Simulation summary

DFT (PBEsol) predicts that Sc$_{Ca}$ in Ba$_{2}$CaAl$_{2}$P$_{4}$ (P$\bar{1}$) (1-in-4 replacement) has a substitution energy of -0.06 eV.
HSE06 hybrid DFT predicts that In substituting for Zn (6-fold site) in Ca3PtZn8 (R-3m) (1 in 32) has a substitution energy of 0.11 eV.
DFT-LDA gives Sb$_{Hf}$ in 1T-HfTe$_{2}$ (1-in-9 replacement) (remark: doubtful: it includes the strain energy of another functional's geometry) a substitution energy of 2.59 eV.
DFT (PBEsol) gives Si$_{Al}$ in Ta$_{3}$Al$_{2}$C (P4$_{1}$32) (1-in-8 replacement) (remark: doubtful) a substitution energy of 0.09 eV.
rVV10 gives In$_{Mg}$ (9-fold site) in Ba$_{3}$CaMg$_{4}$ (P4/mmm) (1-in-16 replacement) (remark: doubtful: it includes the strain energy of another functional's geometry) a substitution energy of -0.89 eV.
PET-OMat-S (machine-learned potential) gives W substituting for Mo in MoRh4 (C2/m) (1 in 6) a substitution energy of -0.04 eV.
MACE-MPA-0 (machine-learned potential) gives W$_{Cd}$ in CdAs$_{2}$ (I4$_{1}$22) (1-in-8 replacement) a substitution energy of 2.71 eV.
r2SCAN meta-GGA predicts that Cu$_{Au}$ in Sr$_{2}$Au$_{2}$Bi (P4/mbm) (1-in-12 replacement) has a substitution energy of 1.19 eV.
HSE06 hybrid DFT gives Hf$_{Ba}$ in BaAu$_{3}$Si (C2/m) (1-in-6 replacement) a substitution energy of 2.19 eV.
r2SCAN meta-GGA gives Nb$_{Ta}$ in wolframite-type ScTaO$_{4}$ (1-in-4 replacement) (remark: doubtful) a substitution energy of 0.71 eV.
HSE06 hybrid DFT predicts that Sc$_{Cu}$ (site 1 of 2) in kesterite Cu$_{2}$ZnSnSe$_{4}$ (I$\bar{4}$) (1-in-10 replacement) (remark: doubtful: it includes the strain energy of another functional's geometry) has a substitution energy of -0.88 eV.
DFT (PBEsol) predicts that S$_{Cl}$ (next to 1 V) in K$_{2}$VCl$_{3}$F (Immm) (1-in-15 replacement) (remark: not the ground state) has a substitution energy of 1.02 eV.